Calculated properties

compound	space group	method	result
monoclinic Na3FeSiO4(CO3)	P21/m	r2SCAN+U	average Bader volume of Na 8.4 Å^3; average Bader volume of Fe 8.2 Å^3; average Bader volume of Si 2.8 Å^3; average Bader volume of C 3.4 Å^3; average Bader volume of O 15.8 Å^3
Cs3CuTeS9	Cmce	r2SCAN+rVV10	valence-band separation E_v1 − E_v2 0.00 eV
tetragonal CeRh2Si2	I4/mmm	r2SCAN	reflectance at a wavelength of 450 nm 45 %; reflectance at a wavelength of 550 nm 52 %; reflectance at a wavelength of 633 nm 56 %; reflectance at a wavelength of 650 nm 57 %
K2PCl5	I4mm	r2SCAN+rVV10 shifted to the HSE06 gap	refractive index extrapolated to infinite wavelength 1.86; optical permittivity ε_opt 3.45; 589 nm refractive index 1.92; double refraction at long wavelengths 0.218; birefringence at 589 nm 0.265; Abbe value 18
hexagonal ScMg2	P6/mmm	r2SCAN	shortest Mg–Mg bond length 2.92 Å; shortest Sc–Sc bond length 3.18 Å
tetragonal Ta2VSi2	P4/mbm	r2SCAN	formation enthalpy -0.6 eV per atom
hexagonal LaNi3Ga2	P6/mmm	r2SCAN	plasma frequency ω_p 3.84 eV; root-mean-square Fermi velocity 4.15 ×10⁵ m/s; ρλ 14.8 ×10⁻¹⁶ Ω m²; min. plasma freq. 2.51 eV; maximum plasma frequency 5.62 eV; resistivity–mean free path product along the best axis 7.42 ×10⁻¹⁶ Ω m²
trigonal CaGaTeO6	P-31c	r2SCAN	on-site magnetic moment m_O 0.16 μ_B
monoclinic Ra2EuBiO6	C2/m	r2SCAN shifted to the HSE06 gap	refractive index extrapolated to infinite wavelength 1.98; optical permittivity ε_opt 3.92; 589 nm refractive index 2.02; double refraction at long wavelengths 0.019; birefringence at 589 nm 0.029; Abbe value 28
monoclinic Sr2Au2Sn	C2/c	r2SCAN	interband part of Im ε(ω) at a photon energy of 0.5 eV 60; interband part of Im ε(ω) at a photon energy of 0.75 eV 56; interband part of Im ε(ω) at a photon energy of 1 eV 48; interband part of Im ε(ω) at a photon energy of 1.25 eV 29; interband part of Im ε(ω) at a photon energy of 1.5 eV 21; interband part of Im ε(ω) at a photon energy of 2 eV 13
rhombohedral InZr3F15	R-3c	r2SCAN	bulk modulus (K) 98.1 GPa
BaMn2C2	I4/mmm	r2SCAN	formation enthalpy -0.1 eV per atom
tetragonal HfZrGa2	I41md	r2SCAN	free-carrier plasma energy without interband screening 3.38 eV; lowest principal unscreened plasma frequency 2.30 eV; lowest-energy plasmon 15.93 eV; percentage of solar radiation absorbed by an opaque slab 48 %; daylight transmittance of a 10 nm film 33 %; width of the hyperbolic region 0.00 eV
monoclinic Au3SnSb	P21/m	r2SCAN+rVV10	free-carrier plasma energy without interband screening 4.23 eV; lowest principal unscreened plasma frequency 3.39 eV; lowest-energy plasmon 11.69 eV; plasmonic quality factor −ε_1/ε_2 at 633 nm 0.12; percentage of solar radiation absorbed by an opaque slab 41 %; daylight transmittance of a 10 nm film 23 %
trigonal MgZnPdF6	P-31c	r2SCAN	magnitude of the Zn quadrupole coupling constant 4.88 MHz; maximum zinc nuclear quadrupole resonance (NQR) frequency 1.46 MHz; principal component of the electric field gradient at the fluorine site 7.97 ×10²¹ V/m²; EFG asymmetry (F) 0.98
MgAg2Ga2	R-3m	r2SCAN	real permittivity ε′ at 633 nm -12; Im(ε) at 633 nm 26